Computed values

* gas-phase dissociative ionization e⁻ + Ti(CF3)(OMe)3 → Ti(OMe)3 + CF3⁺ + 2 e⁻: B2GP-PLYP-D3(BJ)//ωB97X-D3(BJ) (remark: not checked against measurements) thermodynamic threshold (T = 0 K) 11.77 eV
* one Li atom on free-standing pristine monolayer h-BN, at 4% biaxial tension, at the transition state for passing through: r2SCAN+rVV10 distance from the sheet's mid-plane 0.03 Å, Bader charge on the Li atom 0.81 e, m_Hirshfeld(Li) 0.05 μ_B, total spin moment of the cell 1 μ_B, nearest-neighbor Li–N distance 1.61 Å, nearest-neighbor Li–B distance 1.73 Å
* Si (Fd-3m) with Te on 1.56% of the Si sites (7.7×10²⁰ cm⁻³), periodic array of neutral dopants, at the undoped r2SCAN lattice, no spin-orbit coupling: r2SCAN meta-GGA (remark: the same calculation in HSE06 missed its lab check) calculated doping-induced band gap change between the host-like band edges -0.082 eV
* SnO2 (tetragonal, P42/mnm) with 6.25% P occupancy of the Sn site (1.7×10²¹ cm⁻³), periodic dopants in the neutral charge state, lattice vectors of the r2SCAN-relaxed undoped host, spin-orbit effects omitted: TASK on r2SCAN geometries (remark: not checked against measurements) E_F − E_C (rigid-band approximation, undoped host at the same electron concentration) 1.494 eV, Fermi-level DOS of the undoped crystal in the rigid-band approximation (RBA) at the same electron density n 2.3e+21 per eV per cm³
* gaseous Nb(CH3O)5, 10 Pa in 100 Pa N2: ωB97M(2)//PBE0-D3(BJ) (remark: not checked against measurements) log10 of the fraction of formula units in monomeric form at equilibrium at 100 °C -2.6, log10 of the fraction of formula units in monomeric form at equilibrium at 200 °C -0.4, log10 of the fraction of formula units in monomeric form at equilibrium at 300 °C 0.0, log10 of the fraction of formula units in monomeric form at equilibrium at 400 °C 0.0
* the aqueous oxidation of the Si-Si bond of Si(OH)3-SiH3 (a cluster model of silicon) by H2O2 with NH3, 3 further explicit waters, etchant at 1 mol/L, its parts already together, multistep oxidation: ωB97M-V/C-PCM//B3LYP-D4 (remark: this method missed its lab check; the change with temperature is unreliable) base-10 logarithm of the per-bond Eyring rate in s⁻¹ at 80 °C and a pre-associated etchant concentration of 1 mol L⁻¹ 3.1
* HfO2(001) thin-film capacitor (polar Pca21 phase, SrO-terminated SrVO3(001) electrodes, short-circuited), 8 cation planes thick, cubic perovskite SrVO3 strained to fit the film, abrupt single-domain model, polarization counted from cubic fluorite: PBEsol with a finer k-mesh on r2SCAN+rVV10 geometries (remark: the same calculation in r2SCAN+rVV10 missed its lab check; the electrode is strained by up to 7.2%; sensitive to spin; includes any change in the interface's bonding) change in electron Schottky barrier height on polarization reversal (P away from minus toward the electrode) -0.50 eV
* interstitial H at the Σ3 (112)[1-10] symmetric tilt grain boundary in L12 Al3Sc, boundary loaded with 1.22 solute atoms per nm²: LAK + Landauer transport (remark: the same calculation in r2SCAN missed its lab check on pure metals' clean boundaries; may not be converged) excess specific resistance relative to the clean boundary 0.020 fΩ m², resistance–area product (RA) 1.79 fΩ m², average electron reflection coefficient 50.2 %, Landauer conductance per unit area 0.2796 ×10¹⁵ S/m²
* O-site N dopant in amorphous InGaZnO (In/Ga/Zn = 1/4/1), O site whose first coordination shell was Zn, Zn, Ga and In at 1.96, 1.98, 2.02 and 2.17 Å, respectively: DD-PBE0 (remark: a learned potential made the glass; not checked against measurements, and a related check on crystals missed; a single hole may be bound too weakly; one site in one model) E_CBM - E(0/-) 1.85 eV, E(0/-) - E_VBM 2.29 eV
* scission of CHCHCH* into CHCHC* and H* on the (100) face of the δ phase of Ni2Si terminated by Ni (axes b < a < c): r2SCAN+rVV10//rev-vdW-DF2 (remark: the same calculation in rev-vdW-DF2 missed its lab check) activation barrier relative to the adsorbed reactant 0.62 eV
* hydroxylated wurtzite ZnO(0001) (5.6 bridging OH nm⁻²), reaction OH* + aniline → NHPh* + H2O (surface group's replacement), 1.08 nm² slab cell: r2SCAN+rVV10 (remark: not checked against measurements; the polar slab has an unscreened field) reaction energy at the most stable site found, from separated reactants to separated products -0.15 eV
* non-crystalline In–Ga–Zn oxide with [In]:[Ga]:[Zn] = 2:1:1, Ga atom (bonded to 4 O; 2.96 Å from the defect) at interstitial H (charge -1; as a hydroxyl; nearest metals Zn at 2.5 Å, Zn at 2.6 Å, Ga at 2.7 Å, In at 2.8 Å and Ga at 3.0 Å): r2SCAN meta-GGA (remark: such values missed their lab check; a learned potential made the glass; the structure isn't a minimum in HSE06; metals trap two of the electrons, and in HSE06 such forms are almost never as stable as charge +1; includes a lasting rearrangement of the glass) NQCC C_Q for Ga-71 11.8 MHz, EFG asymmetry parameter η 0.34